Formula	Space group	Functional	Saturation magnetisation μ_0M_s [T]
Na2InCrF8	Cmmm	r2SCAN+U	0.22